Compound & Symmetry & Theory & Enthalpy of formation [eV per atom] \\
\hline
AgTl$_3$Na$_2$Br$_6$ & C2/m & r²SCAN+rVV10 & -1.12 \\
CsAcTiS4 & P21/m & r²SCAN+rVV10 & -1.96 \\
Ba8Pt4Au & Cm & r²SCAN & -0.69 \\
NbLiCl$_6$ & R$\bar{3}$ & r²SCAN+rVV10 & -1.69 \\
Rb3ScPa2Te6 & C2/m & r²SCAN+rVV10 & -1.23 \\
NpBiRb$_2$Te$_4$ & P2/m & r²SCAN+rVV10 & -1.07 \\
Co$_2$NaRb$_3$Br$_8$ & P$\bar{3}$m1 & r²SCAN+U+rVV10 & -1.39 \\
Sc$_2$AcTl$_3$Se$_6$ & C2/m & r²SCAN+rVV10 & -1.49 \\
Hf4C3S & R-3m & r²SCAN & -1.24 \\
Zn$_6$Nb$_2$Hf & R$\bar{3}$m & r²SCAN & -0.15 \\
CrAgF$_4$ & Cmmm & r²SCAN+U & -2.38 \\
Ni3Ga2Te2 & R-3m & r²SCAN & -0.05 \\
PtCrTi$_2$ & Fm$\bar{3}$m & r²SCAN & -0.51 \\
IrRhRuW & Pmmm & r²SCAN & -0.24 \\
C$_{19}$H$_{13}$N & P$\bar{1}$ & r²SCAN+rVV10 & 0.03 \\
PaRhBa$_2$O$_6$ & Fm$\bar{3}$m & r²SCAN & -2.94 \\
Ir$_6$YGe$_3$Si & P$\bar{6}$m2 & r²SCAN & -0.66 \\
Li$_2$Sr$_2$AlP$_3$O$_{12}$ & P2$_1$/c & r²SCAN & -2.92 \\
Ca2Rh3Ir3B4 & P2/m & r²SCAN & -0.67 \\
InZnTi & P6$_3$/mmc & r²SCAN & -0.17 \\
C$_{19}$H$_{11}$Cl$_2$CuN$_3$OS$_2$ & P$\bar{1}$ & r²SCAN+rVV10 & -0.05 \\
Mo$_3$Ta$_5$ & P4/mmm & r²SCAN & -0.17 \\
Zn$_2$Hf & P$\bar{6}$2m & r²SCAN & -0.29 \\
Ga$_7$Zn & Fm$\bar{3}$m & r²SCAN & 0.14 \\
Pt$_5$RuSc$_6$ & Cmmm & r²SCAN & -1.21 \\
Pa$_2$O$_2$Se$_2$S & R$\bar{3}$m & r²SCAN+rVV10 & -2.54 \\
PtNiMg$_2$ & Fm$\bar{3}$m & r²SCAN & -0.53 \\
C$_8$H$_{14}$O$_{12}$Zn & P$\bar{1}$ & r²SCAN+rVV10 & -0.87 \\
BiIn$_2$Mg$_4$ & Cmcm & r²SCAN & -0.07 \\
Al$_{20}$Cr$_2$Y & Fd$\bar{3}$m & r²SCAN & -0.14 \\
GaPTeS$_3$ & P1 & r²SCAN+rVV10 & -0.37 \\
Ti2TaZn3 & P4/mmm & r²SCAN & -0.19 \\